Simulation summary

NiRh4Bi5 (space group P4/mmm, No. 123) by r²SCAN+rVV10 -> formation energy 0.06 eV/atom
CoIr (space group R-3m, No. 166) by r²SCAN -> formation energy 0.05 eV/atom
ordered Sc0.2In0.8N (space group Pm, No. 6) by r²SCAN -> formation energy -0.44 eV/atom
GaGe3Sb (space group Imma) by r²SCAN+rVV10 -> formation energy 0.01 eV/atom
CoN (space group F-43m) by r²SCAN -> formation energy 0.11 eV/atom
SrPrInSnO6 (space group Pc, No. 7) by r²SCAN -> formation energy -2.62 eV/atom
Cs3MgInSn3 (space group P21/m) by r²SCANh -> formation energy -0.34 eV/atom
Co2VO5 (space group C2/c) by r²SCAN+U -> formation energy -1.68 eV/atom
Cr2Si (space group Pnma, No. 62) by r²SCAN+rVV10 -> formation energy -0.12 eV/atom
iridium sesquioxide (Ir2O3) (space group Pn-3m, No. 224) by r²SCAN -> formation energy -0.52 eV/atom
CuTaWO7 (space group P-1, No. 2) by r²SCAN+rVV10 -> formation energy -2.14 eV/atom
WNiCu2 (space group P4/nmm, No. 129) by r²SCAN -> formation energy 0.14 eV/atom